First-principles data

Task: estimate the r2SCAN+rVV10 result for BaInAsO (Pmc2_1).
Answer: energy above the convex hull 83 meV/atom, crystal binding energy relative to isolated atoms 4.23 eV/atom and ρ 5.13 g/cc

Task: estimate the r2SCAN+rVV10 shifted to the HSE06 gap result for LaAgMgTe3 (P2_1/m).
Answer: index of refraction along b at a wavelength of 589 nm 3.65, n at 589 nm along the indicatrix axis 6° from the crystallographic c axis 3.71 and refractive index at 589 nm nearly parallel to a* 3.81

Q: What does DFT-r2SCAN give for Zr4GeC3 (P6_3/mmc)?
A: The imaginary dielectric function ε2 (interband only) at 0.5 eV is 21, the imaginary dielectric function ε2 (interband only) at 0.75 eV is 23, the imaginary dielectric function ε2 (interband only) at 1 eV is 24, the imaginary dielectric function ε2 (interband only) at 1.25 eV is 24, the imaginary dielectric function ε2 (interband only) at 1.5 eV is 23 and the imaginary dielectric function ε2 (interband only) at 2 eV is 18.

Task: estimate the DFT-r2SCAN result for ZnSe3O9 (Cc).
Answer: Pugh's ductility index (B/G) 3.07, longitudinal elastic wave velocity (vl) 3.08 km s⁻¹, shear wave velocity 1.47 km s⁻¹, average sound velocity 1.65 km s⁻¹, TD 198 K and lower limit of lattice thermal conductivity 0.54 W m⁻¹ K⁻¹

Task: estimate the DFT-r2SCAN result for ZrNb2Al5 (I4/mmm).
Answer: wavelength of the reflectance dip 570 nm and reflectance at the dip minimum 51 %

Q: What does DFT-r2SCAN give for CaAl4O7 (C2/c)?
A: The Bader partial charge averaged over Ca sites is 1.61 e, the Bader partial charge averaged over Al sites is 2.57 e and the Bader partial charge averaged over O sites is -1.70 e.

Task: estimate the DFT-r2SCAN result for CsPb2F7 (Cmmm).
Answer: ε1 at 633 nm 0.83 and Im(ε) at 633 nm 0.17

Task: estimate the DFT-HSE06 result for PdPBr3 (C2/m).
Answer: theoretical smallest direct band-gap energy Eg,dir 2.40 eV and theoretical Eg^SOC 2.15 eV

Q: What does DFT-r2SCAN give for CaMn3Ge2 (P6_3/mmc)?
A: The reflectivity (450 nm) is 37 %, the reflectivity (550 nm) is 43 %, the reflectivity (633 nm) is 39 % and the reflectivity (650 nm) is 38 %.

Task: estimate the r2SCAN+rVV10 shifted to the HSE06 gap result for C12H19Cl3N2O (P1).
Answer: optical absorption edge at 1 μm⁻¹ (direct transitions only) 4.64 eV, theoretical absorption onset energy minus bandgap 0.01 eV, optical absorption edge at 10 μm⁻¹ (direct transitions only) 4.70 eV, α_dir(589 nm) 0.00 per μm and ideal PCE at 0.5 μm absorber thickness (direct transitions only) 0.0 %

Q: What does DFT-r2SCAN give for MgWPt6 (Fm-3m)?
A: The reflectivity (450 nm) is 67 %, the reflectivity (550 nm) is 64 %, the reflectivity (633 nm) is 63 % and the reflectivity (650 nm) is 63 %.

Task: estimate the r2SCAN shifted to the HSE06 gap result for FrTcO4 (I4_1/amd).
Answer: optical absorption edge at 1 μm⁻¹ (direct transitions only) 5.10 eV, theoretical absorption onset energy minus bandgap 0.08 eV, optical absorption edge at 10 μm⁻¹ (direct transitions only) 5.17 eV, α_dir(589 nm) 0.00 per μm and ideal PCE at 0.5 μm absorber thickness (direct transitions only) 0.0 %